Simulation summary

[r2SCAN+rVV10] GaN(10-10) slab, initially bare, with H surface coverage of 6.1 atoms per square nanometre, reaction H(g) → H(surface), lateral cell area of 0.99 nm² (remark: not checked against measurements): coverage-averaged reaction energy, 0 → this coverage = -3.31 eV